DFT results

Formula	System	Method	Remark	Result
4-atom Au cluster on clean Si(100), p(2×2) asymmetric-dimer reconstruction	lowest form found, unreacted with the surface	PBEsol	the same calculation in r2SCAN+rVV10 missed its lab check; may include a change of the surface itself; rests on an intact structure that is metastable against reacting with the surface	Eb = [n E_adatom/slab − E_cluster/slab − (n − 1) E_slab]/n 0.10 eV; E_(N−1) + E1 − EN (adsorbed clusters and isolated adatom) 0.37 eV
4-atom Rh cluster on TiN(111) terminated by a complete NH layer at the positions of the next N layer	lowest form found, unreacted with the surface	PBEsol	the same calculation in r2SCAN+rVV10 missed its lab check; rests on an intact structure that is metastable against reacting with the surface; an idealized termination	Eb = [n E_adatom/slab − E_cluster/slab − (n − 1) E_slab]/n 0.29 eV; energy per atom above the bulk-metal reference 2.75 eV; per-atom atomization energy of the supported cluster, to free atoms and the bare surface 3.93 eV; E_frag (2 + 2 atoms, fragments adsorbed) 1.56 eV